{"compound": "V2OBr4", "space_group": "C2/m", "method": "r²SCAN+rVV10, averaged at 300 K", "average effective mass of holes [mₑ]": 6.26}
{"compound": "Zr2NbCN2", "space_group": "I4/mmm", "method": "r2SCAN meta-GGA", "D_calc [g/cc]": 7.37, "energy relative to competing phases [meV per atom]": 14, "E_coh per atom [eV per atom]": 7.33, "electronic density of states at the Fermi level N(EF) [per eV per atom]": 0.29}
{"compound": "KBrCl2", "space_group": "Pbca", "method": "r²SCAN+rVV10", "shear modulus [GPa]": 4.8, "Young's modulus [GPa]": 12.8}
{"compound": "Na2PdH4", "space_group": "I4/mmm", "method": "r²SCAN+rVV10", "calculated smallest direct gap [eV]": 2.60}
{"compound": "TlScO2", "space_group": "R-3m", "method": "r²SCAN, of the electrons alone, at long wavelengths", "linear birefringence": 0.499, "index of refraction": 2.831}
{"compound": "Mg3InS4", "space_group": "P4/mmm", "method": "r²SCAN+rVV10", "plasma energy (minimum over polarisation directions) [eV]": 0.23, "solar absorptance of a flat surface [%]": 61, "LSPR quality factor −ε′/ε″ (λ = 633 nm)": 0.00, "reflectivity R(λ = 633 nm) [%]": 9, "T_vis (daylight, 10 nm thick film) [%]": 89, "reflectance difference between polarizations at 633 nm [points]": 23}
{"compound": "K2HfF6", "space_group": "C2/c", "method": "r2SCAN meta-GGA", "calculated energy band gap [eV]": 7.16}
{"compound": "palladium(II) selenite", "space_group": "C2/m", "method": "r²SCAN+rVV10", "low-frequency dielectric constant": 6.8}
{"compound": "CsLuO2", "space_group": "R-3m", "system": "carriers: electrons", "method": "PBEsol, with HSE06's band energies", "percentage of n-type resistivity due to acoustic-phonon scattering, rounded to the nearest 5% [%]": 0.0, "DOS effective mass m*d of electrons with HSE06 band energies [mₑ]": 1.17}
{"compound": "bismuthyl fluoride", "space_group": "Pbcm", "method": "r2SCAN meta-GGA", "magnetic moment [Bohr magnetons per atom]": 0.00}
{"compound": "NaNO2", "space_group": "Imm2", "method": "r2SCAN meta-GGA", "highest piezoelectric coupling k² for thickness-longitudinal vibration [%]": 1.1, "maximum longitudinal piezoelectric strain coefficient [pC/N]": 8.9, "maximum longitudinal piezoelectric constant e33 [C/m²]": 0.11, "g33,max [mV m/N]": 248.8, "hydrostatic piezoelectric charge coefficient [pC/N]": 1.9, "maximum shear piezoelectric coefficient [pC/N]": 21.9}
{"compound": "AuCu3-type ThSn3", "method": "linear response in PBEsol", "λ": 0.59}
{"compound": "wurtzite cuprous hydride", "method": "Boltzmann transport with scattering in proportion to the density of states (r²SCAN's bands fitted to HSE06's, with spin-orbit coupling)", "Seebeck coefficient α with DOS-proportional scattering at an n-type carrier density of 10²⁰ cm⁻³ and 600 K [μV/K]": -146, "S (p = 10²⁰ cm⁻³, T = 600 K, τ⁻¹ ∝ DOS) [μV/K]": 178}
{"compound": "MgZnGe2As4", "space_group": "I-4", "method": "r2SCAN meta-GGA", "ε∞ (r2SCAN)": 11.69}
{"compound": "LiSiBO4", "space_group": "R-3", "method": "r²SCAN+rVV10", "magnetic moment [Bohr magnetons per atom]": 0.00}
{"compound": "CuAu-type NaBi", "method": "anisotropic Eliashberg theory in PBEsol", "Tc obtained by solving the anisotropic Eliashberg equations [K]": 4.2, "measured": "superconducting temperature 2.25 K (L1_0)"}